PBEsol predicts that CdPb5S2Se4 in P1 has a min. optical phonon freq. at Γ (imag. as negative) of 35.53 1/cm.

PBEsol gives AlIn3Ga2As2P4 in C2, no. 5 (remark: doubtful) a static εr of 14.2.

mBEEF predicts that RbAlBr6 in P1, no. 1 has an atomic volume of 40.6 Å3/atom.

HSE06 gives MgAg2SnSe4 in P-42m, no. 111 a calculated band-gap energy of 0.94 eV.